Simulation summary

With HSE06 (partly with r2SCAN force constants) + T-matrix, we obtain for a hafnium-for-carbon substitution (Hf_C) in zinc-blende SiC (charge state 0, optimized geometry with off-center Hf, similar to an interstitial-vacancy complex) (remark: not checked against measurements; from a small supercell, whose images affect the defect strongly) a frequency of resonant phonon scattering of 3.2 THz.
With HSE06 (partly with r2SCAN force constants) + T-matrix, we obtain for an interstitial hydrogen atom (H_i) in AlN (net charge +1 e) (remark: not checked against measurements; the defect's scattering is probably a little low; a weak resonance can come from the cell's size; rough, as an atom is too loosely held to be harmonic) a frequency of resonant phonon scattering of 3.3 THz.